Within PBEsol, ordered LiIn0.5Al0.5S0.5Se1.5 (P1) is found to have a hole effective mass (harmonic mean over directions) of 0.600 m0.

Within PET-OMat-S (machine-learned potential), Ca6Cr2O (Fm-3m) (remark: not the ground state) is found to have a longitudinal sound speed in the polycrystalline material of 4.510 km s⁻¹, an aggregate shear-wave velocity VS of 2.446 km s⁻¹ and a ΘD (elastic) of 264.8 K.

Mo2Ru7Co intermetallic (P3m1) was studied in PET-OMat-S (machine-learned potential), where its elastic constant C44 equals 121.1 GPa, its polycrystalline Poisson's ratio ν (Hill average) equals 0.288, its longitudinal sound speed in the polycrystalline material equals 6.145 km s⁻¹, its aggregate shear-wave velocity VS equals 3.352 km s⁻¹ and its ΘD (elastic) equals 463.2 K.

Within MVS, YFe2Ge2 (yttrium iron germanide) (I4/mmm) (ε_biax = +1.5% in the (001) plane) is found to have a net magnetization of 1.0 μ_B/atom.

Within MACE-MPA-0 (machine-learned potential), HfTa2N (hafnium tantalum nitride) (Cmc21) (remark: doubtful: it relaxed to a cell whose proportions differ from the given one's by over 8%; without LO-TO splitting) is found to have a highest phonon wavenumber at q = 0 (without LO–TO splitting) of 538 1/cm.

Sc3ZnC (Cmcm) was studied in MACE-MPA-0 (machine-learned potential) (remark: without LO-TO splitting), where its highest phonon wavenumber at q = 0 (without LO–TO splitting) equals 374 1/cm.

Within SOGGA11, Pt5NiP (platinum nickel phosphide) (P4/mmm) is found to have a net magnetization of 0.0 μ_B/atom.

K2SnF6 (Fm-3m) was studied in r2SCAN, where its density equals 3.483 g/cc, its mean distance to the closest neighbouring atom equals 2.196 angstrom, its length of lattice vector a equals 8.401 angstrom and its mean bond length between the K site and its 12 nearest neighbours equals 2.973 angstrom.

Within PBEsol, SnPb3 intermetallic (Pmmn) is found to have a theoretical Eg of 0.0 eV.

Within HSE06+D3, C16H4F6P2Se2 (P-1) is found to have a length of lattice vector a of 3.999 angstrom, a b lattice parameter of 6.214 angstrom, a cell length c of 16.23 angstrom, a density of 2.225 g/cc, a mean distance to the closest neighbouring atom of 1.347 angstrom and a shortest C–neighbor distance in the first coordination shell of 1.080 angstrom.

Within MACE-MPA-0 (machine-learned potential), V3Mn4Ge (vanadium manganese germanide) (R-3m) is found to have a lowest zone-center optical phonon frequency (negative if imaginary) of 176.5 1/cm.

Within MACE-MPA-0 (machine-learned potential), FeCo4Ga3 intermetallic (R-3m) is found to have a lowest zone-center optical phonon frequency (negative if imaginary) of 126.0 1/cm.

HfPt2S6 (hafnium platinum sulfide) (C2/m) was studied in rev-vdW-DF2, where its V/N equals 20 Å3/atom.

Within rVV10, Co2Ga2Se5 (P-3m1) is found to have a spin polarisation near the Fermi level of 91.39 % and a highest spin magnetic moment among all atomic sites of 1.022 μ_B.

Within rev-vdW-DF2, 1T-platinum(IV) sulfide is found to have an elastic constant C33 of 27.74 GPa, an elastic constant C44 of 36.39 GPa and a polycrystalline Poisson's ratio ν (Hill average) of 0.197.

Within SOGGA, Ni2CuSn intermetallic (Amm2) is found to have a reflectance R at λ = 589 nm of 51.91 %, a refractive index at 589 nm of 2.304, an Im(ñ) at 589 nm of 2.872, a refractive index at 193 nm of 1.601 and an Im(ñ) at 193 nm of 2.163.